DFT results

crystal, space group, system, functional, remark, result
Ca2Rh3Ni, R-3m, "Mn substituting for Ni, 1 in 4", GGA-PBEsol, -, lattice constant a 5.304 Å; lattice constant c 12.35 Å; mean distance from the doped site to its 6 nearest neighbours 2.548 Å; change in volume per atom 0.891 %
Ga₂MgN₄Si, I4̄2m, "(100) surface, 11.4 Å thick film", r²SCAN, -, surface energy 3.51 J/m2
FeHf₂Mn₃, P6₃/mmc, -, r2SCAN+rVV10, -, net moment 1.56 μB/atom
O₅OsPRu, C2/c, -, GGA-PBEsol, -, energy of formation -1.11 eV/atom
TiVFeCo, F-43m, "neutral Co-on-V antisite, 32-atom cell", GGA-PBEsol, doubtful: the cell isn't fully relaxed, density of states within about 0.4 eV of the Fermi level 1.097 states/eV per atom; spin polarisation near the Fermi level 22.16 %; net spin moment of the cell 9.119 μB; largest spin moment on one atom 0.978 μB
GaNi₂Sc, Fm3̄m, -, WC, -, density of states within about 0.4 eV of the Fermi level 0.655 states/eV per atom
H₄Ra₄STe, Cmmm, -, MS2, -, energy of formation -1.04 eV/atom
Ga2Al2P3Sb, P3m1, "neutral Al-on-Sb antisite, 32-atom cell", r2SCAN+D4, -, calculated gap between filled and empty levels 0.000 eV
AlAuNb, P6̄m2, "(112̄0) surface, 6.6 Å thick film", MS-B86bl, doubtful: the smearing may have much effect on the result, work function 4.51 eV
Nb2Pd, I4/mcm, "(101) surface, 7.9 Å film", BEEF-vdW, -, work function 4.33 eV
In₂Pd₉Sb, P4/mmm, "In_Pd⁰ defect (site 4 of 4), 24-atom cell, μ_i = μ_i(pure element)", GGA-PBEsol, -, defect formation energy -0.28 eV
FeCoPd2As2, P-4m2, -, MACE-MPA-0 (machine-learned potential), -, bulk modulus 169 GPa
Mg₂ScY₃, P4/mmm, "(101) surface, 10.4 Å thick film", HSE, doubtful: it includes the strain energy of another functional's geometry, surface energy 1.06 J/m2
C₂Nb₃P₂Ti, P3m1, "S_P defect (next to 3 Nb and 3 Ti), 1/8 substitution", SevenNet-0 (machine-learned potential), -, substitution energy -0.49 eV
Mg₄ScZn₅, P4/mmm, "(110) surface, 4.6 Å thick film", HSE, "doubtful: the cells may differ in a second way, such as a distortion that only some of them made, so their differences needn't come from the stated change", work function 3.62 eV
FeY₄Zn₃, P4/mmm, "Mg_Zn defect (14-fold site), 1/12 substitution", r²SCAN, doubtful, substitution energy 0.42 eV